Within PET-OMat-S (machine-learned potential), Mn2Te3 (space group R-3) is found to have a lowest q = 0 optical phonon frequency ν_opt (minus sign if imaginary) of 56.15 cm⁻¹.

hexagonal close-packed Ni ((11-20) plane strained biaxially by -2.4%, remaining dimensions unchanged) was studied in ADP (force field), where its lowest q = 0 optical phonon frequency ν_opt (minus sign if imaginary) equals 142.5 cm⁻¹.

Mo3Ti2NbN6 (space group P3m1) was studied in SevenNet-l3i5 (machine-learned potential), where its lowest q = 0 optical phonon frequency ν_opt (minus sign if imaginary) equals -41.31 cm⁻¹.

trigonal Te (space group P3_121) ((0001) biaxial strain, ε = +1%) was studied in DFT-PBEsol, where its lowest q = 0 optical phonon frequency ν_opt (minus sign if imaginary) equals 81.71 cm⁻¹.